Task: estimate the PBE0 result for P4N6O (Pnnm).
Answer: calculated largest gap near E_F 6.803 eV and calculated HOMO-LUMO gap 6.803 eV

Task: estimate the HSE result for a (100) slab of YMnNiGe₂ (I-4m2) (8.0 Å thin film).
Answer: work function 4.14 eV

Q: What does r²SCAN give for a (100) slab of BaAg₂SnS₂Se₂ (C2) (4.1 Å thin film)?
A: The E_vac − E_CBM is 3.63 eV.

Task: estimate the GGA-PBEsol result for a neutral vacant Cl site in a sheet of TeAsCl (36-atom supercell).
Answer: net spin magnetization integrated over the cell 1 Bohr magnetons and maximum spin magnetic moment on a single atom 0.077 Bohr magnetons